Calculated properties

K₂SnAs₂Se₆ (No. 147) by r2SCAN+rVV10 => energy above the convex hull 0.0 meV/atom, atomisation energy per atom 3.18 eV atom⁻¹, theoretical density 4.32 g/cm3, formation enthalpy with spin-orbit coupling -0.660 eV atom⁻¹
NiWO₄ (nickel(II) tungstate) (No. 12) by r2SCAN+U => energy above the convex hull 35 meV/atom, theoretical density 6.84 g/cm3